r2SCAN predicts that the La-Sc-Zr compound LaScZr (R3m, rhombohedral) has a volume per atom of 27.4 Å³/atom.